First-principles data

We ran LAK on Au2PdInSn4 [No. 10] (remark: doubtful: it includes the strain energy of another functional's geometry) and found that its formation enthalpy is -0.03 eV/atom.
We ran PET-MAD-S 1.6 (machine-learned potential) on Sn2CSi [No. 156] and found that its formation enthalpy is 0.68 eV/atom.
When Sn5Ge7 [C2] is calculated with MACE-MPA-0 (machine-learned potential), the formation enthalpy is 0.16 eV/atom.
When WGeO4 [No. 13] is calculated with r²SCAN, the formation enthalpy is -1.87 eV/atom.
We ran revTPSS on Pb6S5Se [No. 12] (remark: doubtful: it includes the strain energy of another functional's geometry) and found that its formation enthalpy is -0.56 eV/atom.
We ran SevenNet-l3i5 (machine-learned potential) on ScPb2TaO6 [No. 25] and found that its formation enthalpy is -2.35 eV/atom.
When Ag3In [P-6m2] is calculated with PET-MAD-S 1.6 (machine-learned potential), the formation enthalpy is 0.04 eV/atom.
When alpha-InI3O9 is calculated with SevenNet-0 (machine-learned potential), the formation enthalpy is -0.65 eV/atom.
When Ti2CN [No. 156] is calculated with GGA-PBE, the formation enthalpy is -1.36 eV/atom.
We ran GGA-PBE on CoNiO2 [No. 227] (remark: doubtful) and found that its formation enthalpy is -0.42 eV/atom.
When As4O4SeTe [No. 12] is calculated with GGA-PBE, the formation enthalpy is -0.53 eV/atom.
We ran SevenNet-l3i5 (machine-learned potential) on BaAl2SnO6 [R32] and found that its formation enthalpy is -2.30 eV/atom.
When TiC (titanium monocarbide) [No. 194] is calculated with GGA-PBEsol, the formation enthalpy is -0.33 eV/atom. In the lab, TiC (Fm-3m) shows a formation enthalpy of -183.7 kJ/mol (298 K, composition close to stoichiometric).
We ran rev-vdW-DF2 on Zr4CoAu [No. 97] (remark: doubtful: it includes the strain energy of another functional's geometry) and found that its formation enthalpy is -0.32 eV/atom.
When Ge2Sb2Se5 [P-3m1] is calculated with DFT-LDA, the formation enthalpy is -0.25 eV/atom.
When MoN (molybdenum mononitride) [No. 194] is calculated with GGA-PBEsol (remark: doubtful: it includes the strain energy of another functional's geometry), the formation enthalpy is -0.62 eV/atom. When MoN (phase not stated) is measured, the formation enthalpy is -70 kJ/mol.
We ran PET-MAD-S 1.6 (machine-learned potential) on SnGe11 [P3m1] and found that its formation enthalpy is 0.04 eV/atom.
When ZnFeO2 [P4/mmm] is calculated with DFT-LDA, the formation enthalpy is -1.27 eV/atom.
When Hf2TiVO8 [No. 6] is calculated with r²SCAN (remark: doubtful: it includes the strain energy of another functional's geometry), the formation enthalpy is -3.30 eV/atom.
When SrVSi3O9 [No. 188] is calculated with PBE+U, the formation enthalpy is -3.14 eV/atom.
When Mn4InAlB4 [Cmmm] (spins ferromagnetic) is calculated with r²SCAN (remark: doubtful: it includes the strain energy of another functional's geometry), the formation enthalpy is -0.15 eV/atom.
We ran SevenNet-l3i5 (machine-learned potential) on Ca3TiCAs2 [No. 187] (remark: doubtful: it relaxed to a cell whose proportions differ from the given one's by over 8%) and found that its formation enthalpy is -0.51 eV/atom.
When Cs2AuCuO2 [No. 12] is calculated with GGA-PBE, the formation enthalpy is -0.90 eV/atom.
When TaNbO5 [No. 12] (C2/m order with 0% unlike pairs) is calculated with GGA-PBE, the formation enthalpy is -2.71 eV/atom.